Computed values

Si(100)-2×1 slab with one OH on every dimer atom on one side of the row and one H on every dimer atom on the other, reaction O-H* + MgCp2 → O-Mg(C5H5)* + CpH (first ligand exchange), slab area 1.18 nm² per cell by r2SCAN+rVV10 (remark: its k-points omit Γ, so the gap may be too wide) → calculated HOMO–LUMO gap of the thin slab before reaction (including surface states) 1.55 eV, calculated transition-state bandgap of the thin slab with surface states included 1.54 eV, calculated final-state band gap E<sub>g</sub> of the thin slab (with surface states, without any gas-phase product) 1.50 eV
amorphous SiO2 with 4.1 Si-CH3 per nm², etch step (*O)3Si(CH3) + HF(g) + NH3(g) → (*O)3SiF + CH4(g) + NH3(g) (HF replacing CH3, with NH3 as the proton's relay), at the Si that starts bonded to O at 1.61, O at 1.64, O at 1.66 and C at 1.84 Å, whose 1.84 Å bond breaks, 1.45 nm² cell by HSE06-D3(BJ)//r2SCAN+rVV10 (remark: one patch of a glass that a learned potential made; one site of one small amorphous model; the saddle covers only a later part of the step) → calculated transition-state bandgap of the thin slab with surface states 5.37 eV